DFT results

crystal  system  theory  remark  result
clean Pt(111)  reaction HfCl4 → HfCl3* + Cl* at a full inhibitor layer of butanethiol (bound by BuSH → C4H9S* + ½ H2; 5.4 per nm²), less one molecule per cell,, lateral cell area 1.67 nm², under 10 Pa of gas  transition-state theory on optB88-vdW//r2SCAN+rVV10  not checked against measurements; from a constrained structure, not a true saddle; the inhibitors move aside, over an unknown barrier; the top may be a constrained point on the way into the layer; with estimated vibrations  log10(k_rev/s⁻¹) at 250 °C 12.3
clean Cu(111)  reaction SiH3(NSi2H6) → SiH3* + NSi2H6* at a full inhibitor layer of aniline (bound by aniline → C6H6N* + ½ H2; 5.4 per nm²), less one molecule per cell,, lateral cell area 1.48 nm², under 10 Pa of gas  transition-state theory on optB88-vdW//r2SCAN+rVV10  not checked against measurements; includes a rearrangement of the surface; other bonds change too; the inhibitors move aside, over an unknown barrier; the product can fall back, so it assumes a further step that takes 1 s; with estimated vibrations  log10 of the site-normalised net rate (s⁻¹) at 150 °C, parallel reactions not considered -21.7; log10 of the site-normalised net rate (s⁻¹) at 250 °C, parallel reactions not considered -20.4; log10 of the site-normalised net rate (s⁻¹) at 350 °C, parallel reactions not considered -19.6
distorted cubic TaN(100), bare  reaction MoOF4 → MoF4* + O*, surface cell area 1.54 nm²  rev-vdW-DF2//r2SCAN+rVV10  r2SCAN+rVV10 missed its lab check on barriers; a lower path may exist; a structure isn't fully relaxed; its electronic state is in doubt; the ideal slab's distortion is peculiar to this cell  ETS − EIS, with the adsorbed state as initial state (IS) 1.35 eV; transition-state energy referenced to the reactants at infinite separation -4.24 eV
amorphous SiO2 with 4.1 OH per nm², carrying the product of O-H* + Mo(MeCp)(CO)2(NO) → O-Mo(CO)2(NO)* + MeCpH  reaction Mo(CO)2(NO)* + H2 → MoH(CO)2(NO)* + H* (with that H on an atom that held the fragment), lateral cell area 1.45 nm², under 10 Pa of gas  transition-state theory on r2SCAN+rVV10  not checked against measurements; one patch of a glass that a learned potential made; the product can fall back, so it assumes a further step that takes 1 s; the slab has a lower form; with estimated vibrations  log10 of the site-normalised net rate (s⁻¹) at 150 °C, parallel reactions not considered -18.4; log10 of the site-normalised net rate (s⁻¹) at 250 °C, parallel reactions not considered -17.0; log10 of the site-normalised net rate (s⁻¹) at 350 °C, parallel reactions not considered -16.0; log10 of the site-normalised net rate (s⁻¹) at 450 °C, parallel reactions not considered -15.3